DFT results

4H-SiC in P63mc, C on Si's site next to Ge on Si's site by r²SCAN => lowest calculated energy vs. the NN pair (charge 0, separation 4.36 Å) 0.08 eV
anatase titanium dioxide, F_O–Nb_Ti pair by r²SCAN => lowest calculated energy vs. the NN pair (charge +2, separation 3.87 Å) -0.14 eV, lowest calculated energy vs. the NN pair (charge +2, separation 4.24 Å) -0.15 eV, lowest calculated energy vs. the NN pair (charge +2, separation 4.27 Å) -0.15 eV
m-zirconia, Al_Zr–Mg_Zr pair by r²SCAN => lowest calculated energy vs. the NN pair (charge -3, separation 4.56 Å) 0.07 eV
α-quartz SiO2 in P3221, Ga on Si's site next to N on O's site by r²SCAN => lowest calculated energy vs. the NN pair (charge -2, separation 3.53 Å) -0.69 eV, lowest calculated energy vs. the NN pair (charge -2, separation 3.62 Å) -0.81 eV
Si (silicon), B_Si–In_Si pair by r²SCAN => lowest calculated energy vs. the NN pair (charge -2, separation 3.85 Å) 0.04 eV, lowest calculated energy vs. the NN pair (charge -2, separation 4.52 Å) 0.07 eV, lowest calculated energy vs. the NN pair (charge -2, separation 5.45 Å) 0.01 eV
zinc-blende Si₀.₅Ge₀.₅ in #216, B_Si–Sn_Ge pair, an ordered alloy by r²SCAN (remark: B_Si–Sn_Ge(-1) can rearrange into a lower defect) => lowest calculated energy vs. the NN pair (charge -1, separation 4.6 Å) 0.17 eV
GaN (gallium nitride), Ca_Ga–Cd_Ga pair by r²SCAN => lowest calculated energy vs. the NN pair (charge -2, separation 4.5 Å) -0.23 eV
GaAs (gallium arsenide), O_As–O_As pair by r²SCAN => lowest calculated energy vs. the NN pair (charge +2, separation 5.67 Å) 0.58 eV
Ge (germanium), Ga_Ge–P_Ge pair by r²SCAN => lowest calculated energy vs. the NN pair (charge 0, separation 4.01 Å) 0.30 eV, lowest calculated energy vs. the NN pair (charge 0, separation 4.71 Å) 0.37 eV, lowest calculated energy vs. the NN pair (charge 0, separation 5.68 Å) 0.39 eV
rutile SnO2 in P42/mnm, F on O's site next to Sb on Sn's site by r²SCAN => lowest calculated energy vs. the NN pair (charge +2, separation 3.61 Å) -0.32 eV, lowest calculated energy vs. the NN pair (charge +2, separation 3.81 Å) -0.27 eV, lowest calculated energy vs. the NN pair (charge +2, separation 4.26 Å) -0.37 eV, lowest calculated energy vs. the NN pair (charge +2, separation 4.67 Å) -0.27 eV, lowest calculated energy vs. the NN pair (charge +2, separation 4.83 Å) -0.35 eV
beta-silicon nitride, Hf_Si–P_Si pair by r²SCAN => lowest calculated energy vs. the NN pair (charge +1, separation 3.89 Å) 0.39 eV
baddeleyite-type hafnium oxide, Ba_Hf–Nb_Hf pair by r²SCAN => lowest calculated energy vs. the NN pair (charge -1, separation 4.54 Å) 0.46 eV
ZnO (zinc oxide), Ag_Zn–Al_Zn pair by r²SCAN => lowest calculated energy vs. the NN pair (charge 0, separation 4.56 Å) 0.23 eV
zinc-blende GaP in F-43m, O on P's site next to S on P's site by r²SCAN => lowest calculated energy vs. the NN pair (charge +2, separation 5.45 Å) 0.06 eV
α-alumina in #167, N_O–N_O pair by r²SCAN => lowest calculated energy vs. the NN pair (charge -2, separation 3.79 Å) -0.07 eV, lowest calculated energy vs. the NN pair (charge -2, separation 3.96 Å) -0.17 eV, lowest calculated energy vs. the NN pair (charge -2, separation 4.34 Å) -0.11 eV
AlN (aluminum nitride), Li_Al–Zn_Al pair by r²SCAN => lowest calculated energy vs. the NN pair (charge -3, separation 4.37 Å) -0.48 eV